First-principles data

We ran PET-OMAD-S+D3(BJ) (machine-learned potential) on BiSb5Te9 in P3m1, #156 and found that its C44 is 39.03 GPa and its Hill-averaged Poisson ratio is 0.310.

When Yb2PdAuSb2 in P-4m2, #115 is calculated with DFT-PBEsol, the C44 is 37.40 GPa, the Hill-averaged Poisson ratio is 0.312, the aggregate compressional wave velocity V_P is 3.486 km s⁻¹, the transverse elastic wave velocity in the polycrystal is 1.822 km s⁻¹ and the θ_D^el is 210.9 K.

We ran DFT-PBEsol on BeMnO2 in I-42d, #122 (remark: not the ground state) and found that its C44 is 97.51 GPa, its largest on-site spin moment is 4.358 μB, its Hill-averaged Poisson ratio is 0.331, its aggregate compressional wave velocity V_P is 7.720 km s⁻¹, its transverse elastic wave velocity in the polycrystal is 3.878 km s⁻¹ and its θ_D^el is 611.3 K.

We ran PET-OMAD-S (machine-learned potential) on Nb6Mo in R-3 and found that its C44 is 39.60 GPa, its Hill-averaged Poisson ratio is 0.411, its aggregate compressional wave velocity V_P is 4.712 km s⁻¹, its transverse elastic wave velocity in the polycrystal is 1.828 km s⁻¹ and its θ_D^el is 239.1 K.

When ZrPd5In in P4/mmm is calculated with MACE-MPA-0 (machine-learned potential), the C44 is 59.23 GPa, the Hill-averaged Poisson ratio is 0.327, the aggregate compressional wave velocity V_P is 4.282 km s⁻¹, the transverse elastic wave velocity in the polycrystal is 2.171 km s⁻¹ and the θ_D^el is 276.2 K.

We ran DFT-r2SCAN on TiBi2ScO6 in R3, #146 (lattice fixed to that of TiBi2FeO6) and found that its C44 is 60.13 GPa, its Hill-averaged Poisson ratio is 0.426, its aggregate compressional wave velocity V_P is 4.425 km s⁻¹, its transverse elastic wave velocity in the polycrystal is 1.589 km s⁻¹ and its θ_D^el is 230.2 K.

We ran EAM (force field) on Al2AgCu4 in R3m, #160 and found that its C44 is 25.63 GPa, its Hill-averaged Poisson ratio is 0.383, its aggregate compressional wave velocity V_P is 4.492 km s⁻¹, its transverse elastic wave velocity in the polycrystal is 1.954 km s⁻¹ and its θ_D^el is 271.2 K.

We ran MACE-MPA-0 (machine-learned potential) on AlNbC2 in P4/mmm and found that its C44 is 77.83 GPa, its Hill-averaged Poisson ratio is 0.310, its aggregate compressional wave velocity V_P is 7.988 km s⁻¹, its transverse elastic wave velocity in the polycrystal is 4.189 km s⁻¹ and its θ_D^el is 627.6 K.

We ran PET-MAD-S 1.6 (machine-learned potential) on BaSrPCl in R3m, #160 and found that its C44 is 17.89 GPa, its Hill-averaged Poisson ratio is 0.233, its aggregate compressional wave velocity V_P is 3.758 km s⁻¹, its transverse elastic wave velocity in the polycrystal is 2.217 km s⁻¹ and its θ_D^el is 228.4 K.

We ran DFT-PBEsol on W2CrMn in Fm-3m (on the lattice of V2CrMn) and found that its C44 is 174.4 GPa, its largest on-site spin moment is 0.000 μB, its Hill-averaged Poisson ratio is 0.342, its aggregate compressional wave velocity V_P is 6.627 km s⁻¹, its transverse elastic wave velocity in the polycrystal is 3.249 km s⁻¹ and its θ_D^el is 479.1 K.

When CTi2 in P-3m1 is calculated with SevenNet-0 (machine-learned potential), the C44 is 31.54 GPa and the Hill-averaged Poisson ratio is 0.292.

When LaPt2Ga2 in P4/nmm, #129 is calculated with PET-OMAD-S (machine-learned potential), the C44 is 38.90 GPa, the Hill-averaged Poisson ratio is 0.428, the aggregate compressional wave velocity V_P is 3.526 km s⁻¹, the transverse elastic wave velocity in the polycrystal is 1.252 km s⁻¹ and the θ_D^el is 158.8 K.